Calculated properties

When GaLiSe$_{4}$Sn (space group Aem2) is calculated with PET-OMAD-S (machine-learned potential), the isotropic shear modulus μ (Hill approximation) is 14.79 GPa, the Hill-averaged Young's modulus is 36.54 GPa, the frequency of the highest optical mode at Γ in the computed cell is 383.4 cm⁻¹, the energy difference ΔE with respect to the I-4 ordered configuration is 38.82 meV/atom, the isotropic Poisson ratio (VRH) is 0.235 and the longitudinal wave velocity of the polycrystalline aggregate is 2.989 km/s.
We ran PET-OMat-S (machine-learned potential) on Ni2CuAl (space group Pmmn) and found that its bulk modulus B$_{0}$ is 167 GPa.
We ran PET-OMat-S (machine-learned potential) on GaMg$_{2}$Zr (space group I4/mmm) and found that its heat of formation is -0.1 eV atom⁻¹.
When In$_{2}$NiO$_{6}$Sn (space group R3) is calculated with DFT (PBEsol), the heat of formation is -1.4 eV atom⁻¹.